Calculated properties

crystal; system; method; remark; mean bond distance around Ti [angstrom]; effective CN of Ti atoms
α-PbO2-type TiO2; stress-free, space group Pbcn; r2SCAN+rVV10; "not checked against measurements; the α-PbO2-type cell's phonons weren't tested"; 1.941; 5.6